First-principles data

* Co2FeAl in P4/mmm, (110) surface, ending in Co2FeAl over Co2FeAl: DFT-r2SCAN work function 4.75 eV
* (GdₓY₁₋ₓ)₂Ti₂O₇ (x = 0.375) in Fd-3m, cubic, random alloy: DFT-r2SCAN energy of formation -3.62 eV per atom
* B32 LiZn (100), terminated by LiZn over LiZn: DFT-r2SCAN outer atoms move out from slab middle (Li) 0.30 Å, outer atoms move out from slab middle (Zn) -0.16 Å
* benitoite-type BaSi₄O₉, Cl substitutional on O (Cl_O), site 12l at 0.11 0.44 0.11: DD-RSH-CAM transition level above valence band (+1/-1) 6.40 eV, transition level below conduction band (+1/-1) 2.10 eV
* Magnéli phase V₆O₁₁ (102), terminated by half a layer of O over half a layer of O and 2 O: DFT-r2SCAN surface energy 1.10 J/m²
* ilmenite-type CuVO₃ in R-3, rhombohedral, Cu vacancy (Vac_Cu): r2SCAN with HSE06 band edges transition level above valence band (0/-1) 0.04 eV, transition level below conduction band (0/-1) 1.41 eV
* SrGa2As2 in P2/m, (101) surface, ending in Sr over Ga: DFT-r2SCAN surface energy 0.85 J/m²
* YbRhSn intermetallic in P-62m, hexagonal, (0001) slab, terminated by Rh₂Sn₃ over Yb₃Rh and, on the other side, terminated by Yb₃Rh over Rh₂Sn₃: DFT-r2SCAN mean surface energy 1.38 J/m², mean tensile surface stress averaged over directions 0.4 N/m